Crystal & Theory & Remark & Defect formation energy at the boundary minus that of the same defect in bulk RhAl [eV] \\
\hline
diffusion of the interstitial O along the Σ3 (112)[1-10] symmetric tilt grain boundary in CsCl-type RhAl & RPBE & not checked against measurements & -1.56 \\